First-principles data

PET-OMat-S (machine-learned potential) run on Co4GeSi3 (R3), Pt on the Co site (next to 6 Co, 1 Ge and 6 Si), 1 in every 16 substituted finished: ΔE_sub = 0.42 eV